Simulation summary

| compound | symmetry | system | theory | remark | result |
|---|---|---|---|---|---|
| ordered Ta₀.₅Nb₀.₅As | Imm2, no. 44 | (010) surface plane, 3.4 Å slab | GGA-PBEsol | - | ionization potential 4.97 eV |
| LiBiO3 | R-3c | (11-20) surface, 5.4 Å film | SevenNet-0+D3(BJ) (machine-learned potential) | - | surface energy 1.16 J/m² |
| monoclinic InSe | - | 2D sheet, 4-layer-thick film | PBE+D3(BJ) | - | mean distance to the nearest neighbour 2.691 Å; height between the outermost atoms 16.52 Å; mean spacing of the layers 4.426 Å |
| ordered InP₀.₆Sb₀.₄ | Cm, no. 8 | neutral P-on-In antisite (P(In)) (site 5 of 5), 30 atoms per supercell, pure elements as reference | revPBE+D3(BJ) | doubtful: it includes the strain energy of another functional's geometry | defect formation energy 2.27 eV |
| B3 MgSe | - | (110) surface plane, 12.6 Å slab | rSCAN | doubtful: it includes the strain energy of another functional's geometry | surface energy 0.53 J/m² |
| SnSi₂Ge₃ | P3m1, no. 156 | neutral Si vacancy (V(Si)) (site 2 of 2), 24 atoms per supercell, pure elements as reference | PET-OMat-S (machine-learned potential) | - | defect formation energy 2.12 eV |
| Li3Si2 | P4/mbm | - | GGA-PBE | doubtful: it includes the strain energy of another functional's geometry | energy of formation -0.16 eV per atom |
| SbNbN₂Cl₂ | R3m, no. 160 | - | SevenNet-0+D3(BJ) (machine-learned potential) | without LO-TO splitting | top optical phonon 542 cm⁻¹ |